Computed values

With DFT (r2SCAN), we obtain for cubic Cs3Sb [Fm-3m] a cell volume per atom of 49 A^3/atom.
With DFT (PBEsol), we obtain for CoSrNO$_{2}$ [P4/mmm] (+0.8% uniaxial strain along [110]) a lattice constant a of 4.007 Å, a unit cell dimension c of 3.431 Å, a ρ$_{calc}$ of 5.805 g/cm3, a ⟨d$_{NN}$⟩ of 2.015 Å, a shortest center-to-vertex distance in the Co coordination polyhedron of 1.715 Å and a d$_{max}$ from Co to its first coordination shell of 1.715 Å.
Calculations on TiSi$_{3}$O$_{8}$ [P3m1] (+4.5% biaxial strain in the (10-10) plane, other dimensions held) with DFT (PBEsol) yield a hole effective mass m$_{h}$* harmonically averaged over directions of 1.532 mₑ, an E(ε) − E(0) of 64.29 meV per atom and a mean in-plane normal stress in the tension-positive convention of 11.29 GPa.
With PW91, we obtain for Ag$_{2}$Pb$_{2}$CTe [P$\bar{6}$m2] (remark: doubtful: it includes the strain energy of another functional's geometry) a ΔE$_{f}$ of 0.8 eV atom⁻¹.